Computed values

[DFT (r2SCAN)] SrIn3 in Pm-3m: spin polarisation of the current, negative for the minority spin = 0.0 %
[DFT (r2SCAN)] Ba2Cd2OS3 in Pmc21: volume = 24.8 Å³ per atom
[DFT (r2SCAN)] RbMoO3F in P1: density = 4.13 g/cm³, energy above competing phases = 0 meV/atom, cohesive energy = 5.06 eV/atom
[hybrid DFT (HSE06)] Mg2SnO4 in P4122: net magnetic moment = 0.00 μB per atom
[rev-vdW-DF2] Na4H2O in R-3m: volume = 15.6 Å³ per atom
[r²SCAN+rVV10] Ti6C3O4 in C2/m: density = 4.81 g/cm³, energy above competing phases = 20 meV/atom, cohesive energy = 7.12 eV/atom, states at Fermi level = 0.34 per eV per atom
[linear response in PBEsol] ErNb3C4 in R-3m: electron-phonon coupling λ = 0.97
[r²SCAN+rVV10] KAgZnAs4 in I-4m2: net magnetic moment = 0.00 μB per atom
[DFT (r2SCAN)] MgInPS in Pmn21: mean electron effective mass = 0.19 electron masses
[PBEsol, of the electrons alone, at long wavelengths] Ho2ZnTiO6 in P21/m: refractive index = 2.326, birefringence = 0.102
[DFT (r2SCAN)] LiBeAs in P4/nmm, temperature: 300: lattice thermal conductivity in its best direction at 300 K by the Boltzmann equation in r2SCAN = 10.47 W/(m K), mean lattice thermal conductivity with one isotope of each element at 300 K by the Boltzmann equation in r2SCAN = 8.58 W/(m K), share of the heat-carrying phonons' scattering that is by four-phonon collisions at 300 K by the Boltzmann equation in r2SCAN = 10 %, free path beyond which half of the heat is carried at 300 K by the Boltzmann equation in r2SCAN = 19.0 nm, lattice thermal conductivity along a at 300 K by the Boltzmann equation in r2SCAN = 10.47 W/(m K), lattice thermal conductivity along b at 300 K by the Boltzmann equation in r2SCAN = 10.47 W/(m K)
[DFT (r2SCAN)] ZrVO3(PO4) in P-3: density = 2.73 g/cm³, energy above competing phases = 2 meV/atom, cohesive energy = 6.24 eV/atom
[DFT (r2SCAN)] Rb3Bi2Cl9 in P321, window: 120 400: highest vibration at Γ, without the longitudinal shift = 286 cm⁻¹
[r²SCAN+D4] GeAs2Te4 in R-3m: density = 6.29 g/cm³, energy above competing phases = 32 meV/atom [observed: density = 6.26 g/cm³ (trigonal, X-ray density)]
[HSE06+D3] MoSeS in P-3m1: net magnetic moment = 0.00 μB per atom
[the Bethe-Salpeter equation (on r²SCAN's bands)] Y2CF2 in P-3m1: binding energy of the lowest singlet exciton by the Bethe-Salpeter equation = 0.277 eV, height of the first bright exciton above the lowest singlet = 7 meV, total oscillator strength of the first bright exciton = 2.91 per nm³, height of the lowest singlet exciton above the lowest triplet = 55.5 meV